DFT results

Task: estimate the PBEsol (partly with r²SCAN force constants) + T-matrix and Boltzmann transport result for interstitial Zn (Zn_i) in zinc-blende Ge0.5Si0.5 (ordered structure, neutral charge state, defect concentration 1×10²⁰ cm⁻³) (remark: the same calculation in r2SCAN missed its lab check; from a small supercell, whose images affect the defect strongly; the real, disordered material conducts heat much less well).
Answer: mean defect-induced phonon scattering rate at 0.5 THz 0.025 ns⁻¹, mean defect-induced phonon scattering rate at 1 THz 0.56 ns⁻¹, mean defect-induced phonon scattering rate at 1.5 THz 6.9 ns⁻¹, mean defect-induced phonon scattering rate at 2 THz 130 ns⁻¹, mean defect-induced phonon scattering rate at 3 THz 55 ns⁻¹ and mean defect-induced phonon scattering rate at 4 THz 46 ns⁻¹